DFT results

(101)-oriented rutile-type cobalt difluoride surface, F-terminated, with Co beneath by r2SCAN+U -> computed band gap at the surface 3.83 eV
Ni3Si0.5Fe0.5 (Pm-3m), random solid solution by r²SCAN -> energy of mixing 22.4 meV atom⁻¹, regular-solution interaction parameter 0.359 eV per shared site, net spin moment m_s 0.76 μB per atom, volumetric mass density 8.51 g/cm³, relative volume of mixing ΔV_mix/V_Vegard 0.2 %
alpha-quartz silicon dioxide (P3221), zirconium–arsenic complex (ZrSi–AsSi) by HSE06 (remark: the host may rearrange around As_Si–Zr_Si(-1); shallow levels aren't counted) -> most negative thermodynamically stable charge state -1 e
orthorhombic silicon diarsenide (Pbam) by r2SCAN+rVV10 -> layer thickness between outermost atomic planes 5.95 Å, repeat distance per layer in the bulk 7.52 Å, nearest atom-pair distance across the interlayer gap 3.46 Å
corundum (aluminium oxide), aluminum monovacancy (VAl) by HSE06 (remark: v_Al can rearrange into a lower defect) -> acceptor ionization energy (-/0) 1.52 eV, (-/0) acceptor level below the conduction band 6.59 eV, (2-/-) double acceptor level above the valence band 1.65 eV, (2-/-) double acceptor level below the conduction band 6.46 eV, (3-/2-) triple acceptor level above the valence band 1.89 eV, (3-/2-) triple acceptor level below the conduction band 6.21 eV
LuVxNi1−xO3 (x = 0.75) (Pnma), random solid solution by HSE06 -> computed bandgap 1.7 eV
monoclinic HZO (Pc), vacancy–tantalum complex (VZr–TaHf), long-range-ordered alloy by HSE06 (remark: Ta_Hf–v_Zr(+1) can rearrange into a lower defect; the host may rearrange around Ta_Hf–v_Zr(+1); Ta_Hf–v_Zr can rearrange into a lower defect) -> total magnetization for charge state q = +1 0 μ_B
tetragonal In2AsP (P-4m2), indium monovacancy (VIn) by r2SCAN+rVV10 with HSE06 band edges (remark: further charges may be stable) -> 0–0 transition energy for hole capture starting from charge state -3 0.71 eV, reorganization energy for hole capture by the q = -3 defect 0.09 eV, E_em (radiative h⁺ capture, initial charge -3) 0.62 eV, luminescence band width at room temperature for capture of a hole by the defect with charge -3 0.16 eV
CaSi(BO3)2 (R-3), La on Ca's site, in the growth that favours it most by r2SCAN with HSE06 band edges -> E_form at the VBM (q = +1) -3.72 eV, E_form at the VBM (q = 0) 2.80 eV, E_form at the VBM (q = -1) 9.55 eV, E_form at the VBM (q = -2) 16.76 eV, E_form at the VBM (q = -3) 24.26 eV
(110)-oriented tetragonal Sc4TiN5 surface (I4/mmm), Sc4TiN5-terminated, with Sc4TiN5 beneath by r²SCAN -> work function Φ 2.6 eV
monoclinic Al7BN8 (Cm), vanadium on the aluminum site, Wyckoff 4b, (x, y, z) = (0.34, 0.24, 0.17) by r2SCAN with HSE06 band edges -> acceptor ionization energy (-/0) 4.23 eV, (-/0) acceptor level below the conduction band 0.86 eV, (2-/-) double acceptor level above the valence band 4.84 eV, (2-/-) double acceptor level below the conduction band 0.24 eV
(001)-oriented monoclinic Ca2Au2InAl3 surface (Cm), In-terminated, with Al beneath and, on the other side, Ca-terminated, with Au beneath by r²SCAN -> average surface energy 1.09 J m⁻², average of the principal surface stresses (mean of both faces, tension positive) 0.6 N/m